Calculated properties

| crystal | symmetry | system | method | result |
|---|---|---|---|---|
| monoclinic Fe1 Ga1 Mn4 | C2/m | - | r²SCAN | magnetic moment 0.0 μ_B/atom |
| trigonal P2 Sr1 Zn2 | P-3m1 | - | HSE06+D3 | magnetic moment 0.0 μ_B/atom |
| orthorhombic Si2 Y3 Zn1 | Pnma | - | r²SCAN | largest site-resolved magnetic moment 0.12 μ_B; magnetic polarization J 0.00 T; magnitude of the spin polarisation P at the Fermi energy 0.00 %; energy by which FM order is favored over the best competing order -4 meV per magnetic atom |
| LaNi4Sb3O12 | P1 | - | r²SCAN+U+rVV10 | formation enthalpy -1.7 eV per atom |
| BiTaO4 | P-1 | - | r²SCAN | elongation of the Wulff polyhedron 1.207; flatness of the Wulff construction 1.04; fractional area of the dominant set of symmetry-equivalent faces on the Wulff polyhedron 22 %; surface energy weighted by Wulff facet area fractions 0.79 J/m2; 5 nm particle formation energy -2.329 eV per atom; Wulff shape sphericity Ψ 0.91 |
| black ZnP2 | - | Ru(P) center | r²SCAN, against HSE06's band edges | donor energy level below the bottom of the conduction band 0.80 eV; acceptor CTL w.r.t. VBM 0.64 eV; deepest defect energy level (above the VBM or below the CBM, whichever is closer) 0.64 eV |
| orthorhombic Ca1 F6 Ni2 | Pbcn | - | HSE06 | theoretical smallest direct band-gap energy Eg,dir 6.29 eV |
| rhombohedral Al1 Cd1 Sb1 Te1 | R3m | - | HSE06 | theoretical E_gap 1.7 eV |
| Cd3In2Se6 | R3 | - | r²SCAN | density 5.32 g cm⁻³; energy above the lowest-energy combination of other phases 20 meV atom⁻¹; E_coh per atom 2.84 eV per atom |
| orthorhombic Ag3 Cu1 O32 Ta12 | P222 | - | DD-r²SCANH with spin-orbit coupling | theoretical E_gap 2.9 eV |
| Rh13Cu3 | Amm2 | - | r²SCAN | mean atomic volume 13 A^3/atom |
| LiEu2Mg | P4/mmm | - | r²SCAN+rVV10 | modulus of rigidity (G) 13 GPa; Young's modulus 31 GPa |
| orthorhombic Ir1 Ti5 | Cmmm | - | r²SCAN | magnetic moment 0.0 μ_B/atom |
| tetragonal Al2 Ni1 | I4/mmm | (213) surface, no spin | r²SCAN | E_vac − EF 4.3 eV |
| double perovskite LiBa2ReO6 | - | - | r²SCAN, with faces that a learned potential relaxed and DFT didn't | E_form of a 5 nm particle from MLFF-relaxed slabs not re-relaxed in DFT -2.504 eV per atom |
| orthorhombic Ba1 Ni2 Si2 | Cmcm | - | r²SCAN | elongation of the Wulff polyhedron 1.16; flatness of the Wulff construction 1.38; fractional area of the dominant set of symmetry-equivalent faces on the Wulff polyhedron 37.1 %; surface energy weighted by Wulff facet area fractions 1.10 J/m2; 5 nm particle formation energy -0.417 eV per atom; Wulff shape sphericity Ψ 0.91 |